(11-20) RuTlF6 surface [R-3m], 3.9 Å thick film by r2SCAN+SOC (remark: doubtful: it includes the strain energy of another functional's geometry) → surface energy γ 0.11 J/m²
(100) RuRh2Pt surface [I4/mmm], 5.7 Å thick film by PBEsol → surface energy γ 2.86 J/m²
(110) VW8 surface [I4/mmm], 19.9 Å thick film by PET-OMat-S (machine-learned potential) → surface energy γ 3.19 J/m²
(100) Li3BrI2 surface [Imm2], 10.9 Å thick film by PBEsol → surface energy γ 0.16 J/m²
RuPt5Pd4 [P4/mmm], (110) surface, 3.9 Å film by r2SCAN → surface energy γ 2.07 J/m²
β-PtO2 [Pnnm], (110) surface, 15.9 Å film by HSE12 (remark: doubtful: it includes the strain energy of another functional's geometry) → surface energy γ 1.93 J/m²
Zr2Zn3 [Fdd2], (100) surface, 9.3 Å film by HSE06 (remark: doubtful: it includes the strain energy of another functional's geometry) → surface energy γ 1.81 J/m²
(010) ordered Sc0.8Ga0.2N surface [Immm], 8.9 Å thick film by r2SCAN → surface energy γ 1.21 J/m²